DFT results

Crystal & Space group & System & Theory & Remark & Formation energy [eV atom⁻¹] & experiment \\
\hline
Al$_{3}$As$_{2}$Sb & P3m1 & - & PBEsol & - & -0.3 & - \\
In$_{2}$GaAs$_{3}$ & P3m1 & - & WC & - & -0.2 & - \\
rock-salt NaCl & Fm-3m & - & PET-MAD-S 1.6 (machine-learned potential) & - & -2.1 & formation enthalpy = -411 kJ/mol, or -2.13 eV/atom (298 K, bomb calorimetry) \\
Ni$_{4}$GaGe$_{3}$ & Pmc2$_{1}$ & - & PBE & - & -0.3 & - \\
PbSiGe$_{2}$ & Pm & P1 order with 67% unlike pairs & r2SCAN & - & 0.2 & - \\
PbSnPSb & R3m & - & revPBE+D3(BJ) & - & 0.2 & - \\
CoPtB & Ima2 & - & BLYP & - & 0.0 & - \\
RuHfSr$_2$O$_6$ & I4/m & - & PBEsol & doubtful: it includes the strain energy of another functional's geometry & -2.7 & - \\
KBiHf$_{2}$O$_{6}$ & Amm2 & started as Cm & MACE-MPA-0 (machine-learned potential) & - & -2.9 & - \\
gallium nitride & P$\bar{6}$m2 & - & PET-OMat-S (machine-learned potential) & doubtful: it includes the strain energy of another functional's geometry & 0.4 & GaN (P63mc): formation enthalpy = -37.7 kcal/mol (N2 equilibrium pressure) \\
Ba$_{2}$ZrTiO$_{6}$ & P4mm & - & WC & doubtful: it includes the strain energy of another functional's geometry & -3.3 & - \\
Sc$_{2}$Ge$_{2}$Te$_{5}$ & P$\bar{3}$m1 & - & rev-vdW-DF2 & - & -0.7 & - \\
Ge2Sb2Se5 & P-3m1 & - & rev-vdW-DF2 & - & -0.3 & - \\
CuRuIrNi & F$\bar{4}$3m & - & PBEsol & - & 0.3 & - \\
CdAgPO$_{4}$ & Cmcm & - & PBEsol & - & -1.6 & - \\
MgPbO$_{2}$ & P4mm & - & LDA & doubtful: it includes the strain energy of another functional's geometry & -1.8 & - \\